Computed values

* Ni4Pd5Pt2 (C2/m, No. 12): r2SCAN sizes of spin moments (with spin-orbit coupling, Ni) 1.05 μB, sizes of spin moments (with spin-orbit coupling, Pd) 0.28 μB, sizes of spin moments (with spin-orbit coupling, Pt) 0.38 μB, net spin moment (with spin-orbit coupling) 5.97 μB per formula unit
* MnTaTe4 (P-3m1, No. 164): r²SCAN+rVV10 sizes of spin moments (with spin-orbit coupling, Mn) 3.58 μB, net spin moment (with spin-orbit coupling) 3.27 μB per formula unit
* Co2HfGa (P4/mmm, No. 123): r2SCAN sizes of spin moments (with spin-orbit coupling, Co) 0.83 μB, sizes of spin moments (with spin-orbit coupling, Hf) 0.19 μB, net spin moment (with spin-orbit coupling) 1.05 μB per formula unit
* CoCrWO6 (P42nm, No. 102): r²SCAN+U sizes of spin moments (with spin-orbit coupling, Cr) 2.36 μB
* MnNi6Ir2 (P-1, No. 2): r2SCAN sizes of spin moments (with spin-orbit coupling, Mn) 3.46 μB, sizes of spin moments (with spin-orbit coupling, Ni) 0.79 μB, sizes of spin moments (with spin-orbit coupling, Ir) 0.28 μB, net spin moment (with spin-orbit coupling) 8.42 μB per formula unit
* FrCrVF6 (Imma, No. 74): r²SCAN+U sizes of spin moments (with spin-orbit coupling, Cr) 2.51 μB, sizes of spin moments (with spin-orbit coupling, V) 2.19 μB, net spin moment (with spin-orbit coupling) 6.00 μB per formula unit
* BaInIrO6 (P312, No. 149): r2SCAN sizes of spin moments (with spin-orbit coupling, Ir) 0.63 μB
* FeTe2 (Pa-3, No. 205): r2SCAN sizes of spin moments (with spin-orbit coupling, Fe) 3.17 μB
* Ti2Mn3Sb2 (R3m): r2SCAN sizes of spin moments (with spin-orbit coupling, Ti) 1.33 μB, net spin moment (with spin-orbit coupling) 6.68 μB per formula unit
* Sr2CrWO6 (I4/mmm, No. 139): r²SCAN+U sizes of spin moments (with spin-orbit coupling, Cr) 2.32 μB, sizes of spin moments (with spin-orbit coupling, W) 0.39 μB
* Na5PuO6 (C2/m, No. 12): r²SCAN+U sizes of spin moments (with spin-orbit coupling, Pu) 1.16 μB, net spin moment (with spin-orbit coupling) 0.97 μB per formula unit
* NiMn2I6 (C2/m, No. 12): r²SCAN+U+rVV10 sizes of spin moments (with spin-orbit coupling, Ni) 1.53 μB, sizes of spin moments (with spin-orbit coupling, Mn) 4.61 μB, net spin moment (with spin-orbit coupling) 8.01 μB per formula unit
* MnPd2Te3 (C2/m): r2SCAN sizes of spin moments (with spin-orbit coupling, Mn) 4.02 μB, sizes of spin moments (with spin-orbit coupling, Pd) 0.11 μB
* KPuSn2F8 (P-1): r²SCAN+U sizes of spin moments (with spin-orbit coupling, Pu) 4.18 μB, net spin moment (with spin-orbit coupling) 4.86 μB per formula unit
* Bi5Ir2O12 (C2/m, No. 12): r2SCAN sizes of spin moments (with spin-orbit coupling, Ir) 0.00 μB
* Rb2Rh2US6 (C2/m, No. 12): r2SCAN sizes of spin moments (with spin-orbit coupling, U) 1.58 μB
* KIn2PuI6 (R3, No. 146): r²SCAN+rVV10 sizes of spin moments (with spin-orbit coupling, Pu) 4.76 μB, net spin moment (with spin-orbit coupling) 4.87 μB per formula unit
* K5Np3O12 (P-62m, No. 189): r²SCAN+U sizes of spin moments (with spin-orbit coupling, Np) 0.60 μB
* Ba2PuO5(OH) (P1): r2SCAN sizes of spin moments (with spin-orbit coupling, Pu) 1.00 μB, net spin moment (with spin-orbit coupling) 0.97 μB per formula unit
* Rb2PaBr2Cl4 (I4/mmm): r²SCAN+rVV10 sizes of spin moments (with spin-orbit coupling, Pa) 0.85 μB, net spin moment (with spin-orbit coupling) 0.94 μB per formula unit
* BaPuBr6 (R-3, No. 148): r²SCAN+U sizes of spin moments (with spin-orbit coupling, Pu) 3.84 μB, net spin moment (with spin-orbit coupling) 3.86 μB per formula unit
* GeVTe6 (C2/m): r²SCAN+rVV10 sizes of spin moments (with spin-orbit coupling, V) 1.42 μB
* NaCu2TeCl8 (P-1): r²SCAN+rVV10 sizes of spin moments (with spin-orbit coupling, Cu) 0.35 μB, net spin moment (with spin-orbit coupling) 0.99 μB per formula unit
* Ba2HfMoO6 (I4/mmm, No. 139): r²SCAN+U sizes of spin moments (with spin-orbit coupling, Mo) 1.08 μB